DFT results

rhombohedral BaSr3O3 (space group R3m) by vdW-DF-C09 => Ba4O3–Sr4O3 mixing energy (P-43m endmembers as reference) 6.087 meV per atom